First-principles data

According to r2SCAN on HSE06 geometries, Mg incorporated on the Si sublattice complexed with B incorporated on the Si sublattice (MgSi–BSi) in α-quartz O2Si (charge -2, spin 1/2, about C1 symmetry, nucleus: O with 1 B at 1.46 Å and 1 Si at 1.59 Å, 2.31 Å from the atom with the most spin) has a ¹⁷O quadrupolar coupling constant CQ of -5.50 MHz and a spin density integrated over the atom's Voronoi cell of 0.065 electrons.